Calculated properties

Sb2TaNbC4 in P3m1, 1 + 1 superlattice / DFT (PBE) / calculated bandgap energy 0.00 eV
InAlScYN4 in Pm, 2/2 superlattice / DFT (PBE) / CBM effective mass 0.40 m_e